Task: estimate the r²SCAN on HSE06 geometries result for an As-on-O substitution in sapphire (alumina) (charge 0, spin 1/2, about C2 symmetry, nucleus: O with 4 Al at 1.86 to 2.05 Å, 2.74 Å from the atom with the most spin, mean of 2 alike).
Answer: quadrupole coupling eQVzz/h of ¹⁷O 3.38 MHz and net spin on the atom (in its Voronoi cell) 0.032 electrons

Task: estimate the PBEsol on HSE06 geometries result for a Cr-on-Ga substitution in beta-gallium oxide (charge +2, spin 1/2, on the Ga site with 4 O at a mean 1.84 Å, about Cs symmetry, nucleus: O with 1 Cr at 1.71 Å and 2 Ga at 1.92 to 2.13 Å, 1.71 Å from the atom with the most spin, mean of 2 alike) (remark: the sign means little, as η is near 1).
Answer: quadrupole coupling eQVzz/h of ¹⁷O 2.88 MHz

Q: What does r²SCAN on HSE06 geometries give for a F–Al defect pair (F_{i}–Al_{Si}) in alpha-quartz silica (charge +1, spin 1/2, about C1 symmetry, nucleus: O with 2 Si at 1.60 to 1.63 Å, 2.52 Å from the atom with the most spin) (remark: a lower, rearranged state exists; HSE06, which gave the structure, may spread the hole too far)?
A: The quadrupole coupling eQVzz/h of ¹⁷O is -4.29 MHz and the net spin on the atom (in its Voronoi cell) is 0.107 electrons.

Q: What does r²SCAN on HSE06 geometries give for a vacancy–vacancy defect pair (Vac_{O}–Vac_{Ga}) in monoclinic InGaZnO4 (IGZO) in P2/m (Ga and Zn ordered in rows, charge 0, spin 1/2, on the O site with 2 Ga and 2 Zn at a mean 1.99 Å, about C1 symmetry, nucleus: O with 3 In at 2.10 to 2.11 Å, 3.1 Å from the atom with the most spin)?
A: The quadrupole coupling eQVzz/h of ¹⁷O is 2.60 MHz and the net spin on the atom (in its Voronoi cell) is 0.049 electrons.